Computed values

Calculations on the water-solvated [Co(C4H4O6)(H2O)3] complex (octahedral, quartet, ligand bound by 1 alcohol OH and 2 carboxyl O, protonated at alcohol O and coordinated alcohol O; ligand, in any protonation state: L-tartrate) with B3LYP-D4/C-PCM with no outer waters yield a Co–O(carboxyl) bond length of 2.067 Å, a bond length from Co to the ligand's alcohol OH of 2.171 Å, a r_min(Co–O_water) of 2.111 Å and a maximum Co–O distance to coordinated water of 2.170 Å.
With B3LYP-D4/C-PCM with no outer waters, we obtain for aqueous-phase [Co(C3H2O4)(H2O)4]+ (octahedral, singlet, ligand bound by 2 carboxyl O; ligand, in any protonation state: malonate) a Co–O(carboxyl) bond length of 1.856 Å, a r_min(Co–O_water) of 1.927 Å and a maximum Co–O distance to coordinated water of 1.957 Å.
With B3LYP-D4/C-PCM with no outer waters, we obtain for the water-solvated [Co(C2H4NO2)2(H2O)2] complex (octahedral, quartet, ligand bound by 2 amine N and 2 carboxyl O; ligand, in any protonation state: glycinate) a Co–O(carboxyl) bond length of 2.095 Å, a Co–N coordination bond length for the ligand's amine group of 2.141 Å, a r_min(Co–O_water) of 2.188 Å and a maximum Co–O distance to coordinated water of 2.198 Å.